Simulation summary

Crystal & Space group & Case & Theory & Remark & Result \\
\hline
4H-SiC & #186 & Fe_Si, h configuration on the Si sublattice, M(q = 0) = 4 μ_B, M(q = -1) = 5 μ_B & DFT (r2SCAN) & such values missed their lab check & emission FWHM at 0 K for electron capture in charge state 0 0.37 eV; PL band width W(0 K) for hole capture by the -1 state 0.30 eV \\
monoclinic HfO2 & - & Tc on Hf's site, charge -1, spin 1, about C1 symmetry, nucleus: Hf with 7 O at 2.04 to 2.25 Å, 3.39 Å from the atom with the most spin & DD-PBE0 on HSE06 geometries & hardly checked against measurements for such a metal; the isotropic part lacks core polarization & Hf-177 isotropic HFCC 5.52 MHz; ¹⁷⁷Hf dipolar HFC A_dip (A∥ = A_iso + 2A_dip) 0.27 MHz \\
initially adsorbate-free Al(110) slab with Br added at an areal density of 6.7 nm⁻² & - & recoil ejection of Al from the surface, Al launched straight out along the surface normal, E_recoil = 9.541 eV, 7×Al-Al + 2×Al-Br bonds, 2.24 Å under the highest atom, A = 0.90 nm², T = 0 K, one run & r²SCAN molecular dynamics & - & ΔPE at 239.16 fs 6.19 eV; ΔPE at 256.16 fs 4.89 eV \\
breakdown of CHCCCHCO already adsorbed on rhodium (100) into CHCCCH* and CO* & - & - & rev-vdW-DF2 & not checked against measurements & reaction energy E_rxn, non-interacting separate adsorbates -0.84 eV \\
amorphous Al2O3 surface at a coverage of 7.2 OH per nm² & - & N atom (bonded to 2 C and Hf; one of 3 alike) of intact adsorbed Hf(NEtMe)4, surface coverage 0.45 nm⁻² & r²SCAN ΔSCF on r²SCAN+rVV10 geometries & not checked against measurements; one small patch, and a learned potential made the glass; the surface is metastable, as it has a lower form; at best metastable, as a reacted form is lower & XPS chemical shift of N 1s referenced to N bonded to 2 C and one Hf in TEMAHf vapor 0.14 eV; N 1s BE shift due to initial-state effects, relative to N coordinated by 2 C and Hf in gas-phase TEMAH 0.72 eV; final-state component of ΔBE(N 1s) vs. N bound to 2 C and Hf in Hf(NEtMe)4(g) -0.58 eV \\
SiCl2I* → SiClI* + Cl* on the Ni/Si-terminated NiSi(010) surface (lattice parameters b < a < c) & - & - & RPBE//rev-vdW-DF2 & not checked against measurements & reaction energy E_rxn, non-interacting separate adsorbates -0.74 eV \\
amorphous 4:1:1 indium-gallium-zinc oxide & - & In atom (bonded to 5 O; to 6 O without the defect; 2.79 Å from the defect) at an O vacancy (charge 0; the missing O was bonded to 3 In; nearest metals In at 1.5 Å, In at 2.3 Å, In at 2.8 Å, In at 3.8 Å and In at 3.9 Å) & LAK on r²SCAN geometries & such values missed their lab check, which had only other elements; a learned potential made the glass; includes a lasting rearrangement of the glass & QCC C_Q for In-115 249 MHz \\
wurtzite GaN & P63mc & B on Ga's site next to interstitial Be, charge +1, spin 1/2, about Cs symmetry, nucleus: B with 3 N at 1.51 to 1.65 Å and 1 Be at 1.89 Å, part of the defect and with the most spin & r²SCAN on HSE06 geometries & this charge is never the stable one & ¹¹B nuclear quadrupole coupling eQV_zz/h 1.12 MHz; spin-up minus spin-down electron count in the atom's Voronoi cell 0.498 electrons \\
non-crystalline In-Ga oxide of metal composition In:Ga = 2:1 & - & nearest metal to an H on metal at an O vacancy holding one H (charge +1) & DFT (r2SCAN) & such values missed their lab check, which had only other elements; a learned potential made the glass; some sites include a lasting rearrangement of the glass & unsigned ¹¹⁵In QCC (C_Q), avg. of 10 In sites 164 MHz; unsigned quadrupolar coupling C_Q of the ¹¹⁵In nucleus, lowest value among 10 sites where the species is In 72 MHz; largest absolute ¹¹⁵In quadrupole coupling constant C_Q among 10 sites where the atom is In 291 MHz; 1σ width of the distribution of indium-115 quadrupolar coupling (C_Q) magnitudes over 10 In sites 81 MHz; magnitude of the ¹¹⁵In quadrupole coupling constant C_Q (e²qQ/h), mean of 3 sites bonded to 4 O and 1 H 247 MHz; magnitude of the ¹¹⁵In quadrupole coupling constant C_Q (e²qQ/h), mean of 5 sites bonded to 5 O and 1 H 105 MHz \\
amorphous InGaZnO4 & - & H on metal at an O vacancy holding one H (charge -1; with two electrons trapped on metals) & HSE06 on r²SCAN geometries & such values missed their lab check, which had only other elements; a learned potential made the glass; most sites may ionize in a larger cell; some sites aren't minima in HSE06; some sites include a lasting rearrangement of the glass; most sites are probably less stable than at charge +1 & average absolute value of C_Q(²H) across 66 sites 0.067 MHz; lower end of the range of ²H C_Q magnitudes at 66 sites 0.029 MHz; largest absolute ²H quadrupole coupling constant C_Q among 66 sites 0.105 MHz; spread (1 s.d.) in the absolute value of the nuclear quadrupole coupling constant C_Q of ²H among 66 sites 0.016 MHz; mean abs(C_Q) of ²H over 7 sites coordinated by 1 Ga 0.078 MHz; ²H NQCC magnitude abs(C_Q), averaged over the 14 sites where it is bonded to 1 Ga and 1 Zn 0.073 MHz \\
p(2×2) asymmetric-dimer phase of bare Ge(100) & - & band of the symmetric C-H stretch of CH3 bonded to Si (3 modes per cell) at the reacting site after the step SiMe3(NMe2) → SiMe3* + NMe2*, cell covering 1.3 square nanometres & r²SCAN+rVV10 & the product may have lower forms & harmonic vibrational frequency (intensity-weighted average) 2999 cm-1; Morse estimate of the anharmonic vibrational wave number 2871 cm-1; harmonic wavenumber with deuterium substituted for hydrogen 2154 cm-1 \\
lone Cr ad-atom directly on InAs(110), with no layer in between & - & - & rev-vdW-DF2 & the same calculation in r2SCAN+rVV10 missed its lab check on barriers; the adatom is metastable, as it's lower once it enters or rearranges the surface; it may sink or react before it hops; it lies within the top layers, so is no ordinary adatom; the saddle lies beneath the surface & activation energy for adatom hopping in the second easiest direction 0.436 eV \\